| formula | symmetry | system | theory | remark | result |
|---|---|---|---|---|---|
| rhombohedral SnZnSe<sub>2</sub> | R3m | - | DFT-LDA | doubtful: the gap is so narrow that the bands may be inverted | directional harmonic mean hole mass ⟨1/m<sub>h</sub>*⟩⁻¹ 0.228 m_0 |
| monoclinic SnGeSi<sub>4</sub>O<sub>12</sub> | C2 | - | WC | - | electron band mass 0.61 m_0 |
| trigonal Hf<sub>2</sub>TaS<sub>5</sub>Se | P3m1 | neutral Ta on the Hf site (Ta<sub>Hf</sub>) (site 2 of 2), 36-atom cell | PBE+D3(BJ) | - | DOS near E<sub>F</sub> (about ±0.4 eV) 0.307 states/eV per atom |
| rhombohedral SnP<sub>2</sub>S<sub>6</sub> | R3 | sheet, 2 layers | PBE+D3(BJ) | - | average nearest-neighbor distance 2.095 Å; thickness between the outermost atoms 9.745 Å; average layer spacing d<sub>avg</sub> 6.425 Å |
| rhombohedral WS<sub>2</sub> | - | sheet, 1 layer | SevenNet-l3i5 (machine-learned potential) | doubtful: it includes the strain energy of another functional's geometry | formation energy per atom -0.84 eV atom⁻¹ |
| In2Ga2AlAs3P2 | Cm | - | DFT (PBEsol) | - | density 4.793 g/cc; average nearest-neighbor distance 2.434 Å; lattice parameter a 13.47 Å; b 4.050 Å; c lattice constant 9.966 Å; cell angle beta (conventional cell) 119.6 ° |
| FeBr<sub>2</sub> | - | Cu incorporated on the Fe sublattice (Cu<sub>Fe</sub>) in a sheet, 25% Cu | DFT (PBEsol) | - | vacuum work function 5.41 eV |
| tetragonal ordered K<sub>0.5</sub>Na<sub>0.5</sub>H | P4/mmm | Sr incorporated on the K sublattice (Sr<sub>K</sub>), 25% Sr | DFT-LDA | - | lattice parameter a 3.625 Å; c lattice constant 5.097 Å; ⟨d⟩ from the doped site to its 6 NNs 2.450 Å; ΔV<sub>atom</sub>/V<sub>atom</sub> -1.127 % |